Calculated properties

Calculations on Nb on Hf's site next to interstitial N in monoclinic HfO2 (P21/c) (charge +4, C1 symmetry, local vibrational mode: the highest of 2) with r2SCAN yield a mode kinetic energy fraction on the defect N of 0.72, a fraction of the mode's kinetic energy on one O atom 1.40 Å from the defect N atom of 0.12, a fraction of the mode's kinetic energy on one O atom 1.43 Å from the defect N atom of 0.08 and a fraction of the mode's kinetic energy on one O atom 1.44 Å from the defect N atom of 0.07.

With r2SCAN, we obtain for the C–N complex (Cᵢ–Nᵢ) in diamond cubic silicon (Fd3̄m) (charge 0, Cs symmetry, local vibrational mode: the 6th highest of 6, mostly of atoms other than the defect's N and C) a mode kinetic energy fraction on the defect C of 0.02 and a mode kinetic energy fraction on the defect N of 0.02.

With r2SCAN, we obtain for the Mg–Mg complex (Mg_Si–Mg_Si) in 4H-silicon carbide (4H polytype, charge -1, C1 but nearly Cs symmetry, local vibrational mode: the highest of 3, mostly of atoms other than the defect's Mg, in a phonon gap) (remark: the ground state's spin is unsure) a squared amplitude of the normalized mass-weighted eigenvector on a C atom 2.06 Å from the defect Mg of 0.59 and a mode kinetic energy fraction on the defect Mg of 0.05.

With r2SCAN, we obtain for C on O's site next to C on Si's site in α-quartz SiO2 (P3221) (charge +1, C1 symmetry, local vibrational mode: the highest of 3) a mode kinetic energy fraction on the defect C with the shorter nearest-neighbor C–O distance of 0.64, a KE(O)/KE(mode) for O at 1.28 Å from defect C (higher ratio of 2 such atoms) of 0.18, a fractional contribution to the mode's kinetic energy from the smaller contributor of 2 oxygen atoms 1.28 Å from the defect's carbon of 0.13 and an angle between the c axis and the displacement of the defect C atom with the shorter nearest-O distance of 77 deg.

With r2SCAN, we obtain for the H–N complex (Hᵢ–Nᵢ) in wurtzite gallium nitride (charge +1, C1 symmetry, local vibrational mode: the 4th highest of 7, a bend or wag of H across its bond to N) a mode kinetic energy fraction on the defect H of 0.95, a mode kinetic energy fraction on the defect N of 0.04 and an angle of the mode eigenvector to the crystallographic c axis at the defect's hydrogen atom of 35 deg.